Calculated properties

TiV<sub>2</sub>O<sub>6</sub> (Pmn2<sub>1</sub>, #31) | r²SCAN+U | bulk modulus 204 GPa
ordered WSe<sub>0.5</sub>S<sub>1.5</sub> (P-6m2, #187) | r²SCAN+D4 | shear modulus 32 GPa | Young's modulus 80 GPa
HfTe<sub>5</sub> (Cmcm, #63), temperature: 300 | Boltzmann equation in PET-MAD, on a structure that the potential relaxed and DFT didn't | mean width of the phonons, as a share of their frequency, at 300 K by the Boltzmann equation in a learned potential 2.09 % | share of the lattice thermal conductivity that is tunnelling between modes at 300 K by the Boltzmann equation in a learned potential 4.75 % | share of the heat-carrying phonons' scattering that is by four-phonon collisions at 300 K by the Boltzmann equation in a learned potential 12.8 % | free path beyond which half of the heat is carried at 300 K by the Boltzmann equation in a learned potential 15.9 nm
rock-salt LuTe | r²SCAN+rVV10 | magnetic moment 0.00 μB/atom
As<sub>2</sub>TeS<sub>2</sub> (P2<sub>1</sub>/c, #14) | r²SCAN+rVV10 | magnetic moment 0.00 μB/atom
orthorhombic Sr₃AgHClF₃ (Imm2) | r²SCAN | bulk modulus 30 GPa
GaSiPN4 (R3) | fully quasi-harmonic phonons in HSE06 (with r²SCAN's k-mesh correction) | mean linear thermal expansion at 300 K in the full quasi-harmonic approximation by HSE06 1.5 10⁻⁶/K
ordered TlHg<sub>0.5</sub>Cd<sub>0.5</sub>O<sub>2</sub> (P4/mmm, #123) | r²SCAN | width of the clear window above the lowest plasmon 0.00 eV | width of the hyperbolic range of photon energy 0.19 eV | chroma C* 15 | lightness L* 44 | redness a* 9 | yellowness b* -12
Ag<sub>9</sub>Zn<sub>2</sub>Si<sub>2</sub> (I-43m, #217) | r²SCAN | magnetic moment 0.00 μB/atom
ScHfN2 (R-3m), spin-orbit: if heavy | the Boltzmann equation for a metal (r²SCAN, scaled by Ziman's formula, with PBEsol's spin-orbit correction) | phonon-limited resistivity at 77 K by Ziman's formula in r2SCAN, with any correction for spin-orbit coupling 0.76 μΩ cm
LiBe<sub>5</sub>NOF<sub>12</sub> (P1, #1) | HSE06+D3 | magnetic moment 0.00 μB/atom
marcasite LiO<sub>2</sub> | HSE | highest vibration at Γ, without the longitudinal shift, in HSE06 1315 cm⁻¹ | scattering efficiency of the strongest Raman line above 50 cm⁻¹ in HSE06 63.6 10⁻⁹ per cm and steradian | scattering efficiency of all the Raman lines above 50 cm⁻¹, longitudinal ones aside, in HSE06 159.3 10⁻⁹ per cm and steradian | share of the strongest Raman line in the spectrum's area, in HSE06 40 %
V<sub>4</sub>C<sub>3</sub> (Cmmm, #65) | GGA-PBEsol | magnetic moment 0.00 μB/atom
BP(21-30) surface (P6<sub>3</sub>mc, #186) | r²SCAN+rVV10 | surface energy 2.22 J/m2
GdAuO3 (Pbcm) | r²SCAN | formation energy -2.04 eV/atom
Ba<sub>4</sub>SrTiNb<sub>2</sub>O<sub>12</sub> (R-3m, #166) | r²SCAN | density 5.91 g/cm³ | energy above competing phases 15 meV/atom | cohesive energy 6.30 eV/atom